First-principles data

formula, space group, case, functional, result
TaNi6Zn, P4/mmm, "neutral Ta vacancy, 32-atom cell", r2SCAN meta-GGA, average nearest-neighbor outward relaxation at the defect site -0.056 Å; maximum host-atom displacement Δr_max 0.064 Å
Ti2WMoC4, #160, "(11-20) surface, 6.1 Å film", r2SCAN+rVV10+SOC, density of states within about 0.2 eV of the Fermi energy 0.382 states/eV per atom